DFT-r2SCAN gives the (111) face of Rb2WBr6 [Fm-3m] (thickness t = 11.9 Å) a surface energy γ of 0.09 J/m².

DFT-HSE06 predicts that the (10-10) face of SrAl [P6<sub>3</sub>/mmc] (11.6 Å film) (remark: doubtful: it includes the strain energy of another functional's geometry) has a surface energy γ of 0.83 J/m².

DFT-PBEsol gives the (110) face of BaGaTaO<sub>5</sub> [C2/c] (10.7 Å film) a surface energy γ of 0.66 J/m².

DFT-PBEsol predicts that the (001) face of RbFeS<sub>2</sub> [C2/c] (7.2 Å film) has a surface energy γ of 0.56 J/m².

DFT-PBEsol gives the (100) surface of Cu2Ru3O8 [C2/m] (4.7 Å film) a surface energy γ of 0.35 J/m².

AM05 predicts that the (11-20) face of SrCaNiZn [R3m] (4.2 Å film) has a surface energy γ of 0.93 J/m².

PET-OMAD-S (machine-learned potential) gives the (110) face of TiNb<sub>4</sub> [C2/m] (13.0 Å film) a surface energy γ of 2.21 J/m².

PET-OMAD-S (machine-learned potential) predicts that the (101) face of Hf<sub>5</sub>NbRu<sub>4</sub> [P4/mmm] (12.6 Å film) has a surface energy γ of 2.69 J/m².